{"compound": "protonolysis reaction NbH₃Cl₂(g) + H₂(g) → NbH₄Cl(g) + HCl(g)", "method": "ωB97X-D3(BJ)", "length of the reacting Nb–Cl bond in the first reactant [Å]": 2.26, "Mayer bond order of the first reactant's reacting niobium–chlorine bond": 1.11, "Hirshfeld partial charge on the Nb atom of the first reactant [e]": 0.62, "length of the reacting H–H bond in the second reactant [Å]": 0.76, "H–H Mayer BO (reacting bond of reactant 2)": 1.00}